DFT results

| formula | case | functional | remark | result |
|---|---|---|---|---|
| A-lanthanum sesquioxide | N_O defect, Q = -1, at an O site with 4 nearest neighbours, C3v point symmetry | RPBE at r2SCAN's lattice | - | average N–La bond length over 4 bonds to the defect N 2.339 angstrom |
| InAlP2 (P-4m2) with C on 6.25% of the In sites (6.8×10²⁰ cm⁻³) | ordered alloy, periodic array of neutral dopants, at the undoped r2SCAN lattice, site symmetry m, no spin-orbit coupling | TASK on r2SCAN geometries | not checked against measurements; another form is close in energy, and other methods may prefer it | theoretical average majority-spin C p-level energy in the gap above the valence-band edge 0.49 eV; theoretical minimum energy of the majority-spin C p impurity band in the band gap, measured from the valence-band edge 0.44 eV; theoretical upper edge of the majority-spin carbon p level in the band gap above the valence-band maximum 0.54 eV; filling fraction of the majority-spin C p impurity level within the gap 100 %; fraction of the majority-spin C p in-gap state localized on C 33 % |
| SnSSe over ZrS₂ (S, Sn and Se planes from the bottom up) under AbC AcB-to-AbC BaC sliding | stacking listed bottom to top, anions in uppercase, layers strained to a common in-plane lattice constant | DFT-LDA | not checked against measurements | unit-cell parameter 3.650 angstrom; electrostatic potential step change (top − bottom, in vacuum) -93.9 mV; magnitude of ΔP_2D/2 on switching (out-of-plane dipole per unit area) 0.416 pC/m; energy barrier to interlayer sliding away from AbC AcB stacking 23.89 meV per unit cell; areal sliding energy barrier out of AbC AcB stacking 2.071 meV/Å^2; energy barrier to interlayer sliding away from AbC BaC stacking 6.84 meV per unit cell |
| a rearranged form of α-cristobalite SiO2(101) with NH2, after adsorbing 2.5 HF per nm² | 1.63 nm² cell | r2SCAN+rVV10 | the surface is metastable, as it has a lower form | mean net atomic charge (Bader) of added H with 1 N neighbours 0.37 e; mean H-N bond distance for added H coordinated to 1 N 1.014 angstrom |
| amorphous In-Ga-O with In:Ga = 1:5 | O atom (bonded to 3 Ga; 2.26 Å from the defect) at an O vacancy with one H 4.1 Å away (charge +1; as H on metal; the missing O was bonded to 3 Ga; the metals nearest to the vacant site are Ga at 2.2 Å, Ga at 2.6 Å, Ga at 2.9 Å, Ga at 3.1 Å and Ga at 3.1 Å) | HSE06 on r2SCAN geometries | such values missed their lab check; a learned potential made the glass; the sign means little, as η is near 1 | ¹⁷O C_Q 4.82 MHz |
| antipolar ZrO₂, orthorhombic, SG 61 (Pbca) | coherent with the (011) plane of the polar phase at -1% biaxial strain, in its own most stable orientation | r²SCAN | not checked against measurements | pseudocubic short-axis length 5.046 angstrom; middle pseudocubic lattice parameter 5.093 angstrom; largest of the three pseudocubic cell lengths 5.233 angstrom |
| reaction Al(Me-amd)(CH3)2* → Al(CH3)2* + Me-amd* on Al/Cu-terminated θ-CuAl2(101) | Me-amd: N,N'-dimethylacetamidinate | rev-vdW-DF2 | - | stretched Al-N bond length in the TS geometry (bond breaking) 2.72 angstrom; magnitude of the imaginary vibrational wavenumber at the saddle point, slab kept rigid 76 cm-1; q_Bader(ads) at the TS -0.39 e; ZPE correction to the forward barrier -0.03 eV |
| gas-phase insertion pathway from MoCl₄ + SiHCl to Mo(SiHCl₂)Cl₃ | - | PBE0-D3(BJ)//ωB97X-D3(BJ) | the same calculation in ωB97M-V missed its lab check on transition metals' reaction enthalpies | ΔH_rxn at 298 K -220.9 kJ/mol |